Computed values

Calculations on the (010) face of monoclinic discandium trisulfide (#15) (10.8 Å thick film) with N12 yield an ionisation energy of 5.74 eV.
Calculations on the (010) face of monoclinic ordered SnSe$_{0.25}$Te$_{0.75}$ (#13) (8.8 Å thick film) with r2SCAN meta-GGA yield an ionisation energy of 4.39 eV.
With HSE06 hybrid DFT, we obtain for the (11-20) surface of AuAlS2 (R-3m) (12.3 Å film) an ionisation energy of 6.53 eV.
Calculations on the (010) face of monoclinic Pb$_{3}$SSe$_{2}$ (#15) (12.8 Å thick film) with r2SCAN meta-GGA yield an ionisation energy of 4.72 eV.
Calculations on the (11$\bar{2}$0) face of rhombohedral LaYAsSb (#160) (6.5 Å thick film) with r2SCAN meta-GGA yield an ionisation energy of 3.71 eV.
Calculations on the (11$\bar{2}$0) face of rhombohedral InSbTe$_{2}$ (#160) (6.4 Å thick film) with r2SCAN meta-GGA yield an ionisation energy of 4.62 eV.
With DFT (PBEsol), we obtain for the (10-10) surface of Pb5CdS6 (P-3m1) (3.6 Å film) an ionisation energy of 4.55 eV.
Experiment gives BaSnO3 (Pm-3m) an ionisation energy of 7.01 eV. Calculations on the (11$\bar{2}$0) face of rhombohedral barium metastannate (#148) (5.7 Å thick film) with r2SCAN meta-GGA yield an ionisation energy of 5.61 eV.